Calculated properties

crystal & symmetry & case & method & result & lab value \\
\hline
CuGeTeCl & P3m1 & - & r2SCAN meta-GGA & enthalpy of formation -0.29 eV per atom & - \\
CoGeO3 & Fdd2 & - & r2SCAN+U & magnetization M 0.00 Bohr magnetons per atom & - \\
Ti2YKO6 & Pmc21 & - & r2SCAN+U & enthalpy of formation -3.32 eV per atom & - \\
Y2Mg2S5 & Cmcm & - & r2SCAN+rVV10 & enthalpy of formation -2.07 eV per atom & - \\
CrO2 & C2/m & - & r2SCANh & magnetization M 0.67 Bohr magnetons per atom & CrO2 (rutile, P42/mnm): saturation moment per atom = 0.67 μB (0 K) \\
TaTiP & P-62m & - & r2SCAN meta-GGA & enthalpy of formation -0.87 eV per atom & - \\
Co2Th2I & P63/mmc & without spin polarization & r2SCAN+rVV10 & average volume per atom 24.3 Å^3/atom & - \\
Ca2Au3Ga3Ge2 & P-4m2 & - & r2SCAN meta-GGA & enthalpy of formation -0.49 eV per atom & - \\
Ni3W2Si Laves phase & - & - & DFT (PBE) & bulk modulus K 269 GPa & - \\
GdB3O6 & C2/c & - & DFT (PBE) & maximum local moment m_max 6.83 Bohr magnetons; saturation magnetization 0.00 T; energy by which FM order is favored over the best competing order 0.0 meV per magnetic atom & - \\
RuMn3Y2Ge4 & P-4m2 & - & r2SCAN meta-GGA & magnetization M 0.31 Bohr magnetons per atom & - \\
Cu2Sr2O5 & P2/m & - & DFT (PBEsol) & magnetization M 0.00 Bohr magnetons per atom & - \\
CsHgSF & P-1 & - & HSE06 hybrid DFT & magnetization M 0.00 Bohr magnetons per atom & - \\
RhCr3N & Pm-3m & - & DFT-LDA & computed band-gap energy 0.00 eV & - \\
V9O8Cl2 & R-3m & - & r2SCAN+rVV10 & enthalpy of formation -2.15 eV per atom & - \\
ScSr2NaSe4 & Cmmm & - & r2SCAN meta-GGA & enthalpy of formation -2.04 eV per atom & - \\